DFT results

Q: What does DFT-HSE06 give for Y on Zr's site next to interstitial H in ZrSiO4 in I41/amd (charge -1, spin 1/2, about C1 symmetry, nucleus: Zr with 8 O at 2.16 to 2.35 Å and 1 H at 2.55 Å, with the most spin) (remark: hardly checked against measurements for such a metal; this charge is never the stable one; the orbital term is left out, and may be large; the isotropic part lacks core polarization)?
A: The axial ⁹¹Zr hyperfine coupling b (A∥ = a + 2b) is 26.8 MHz.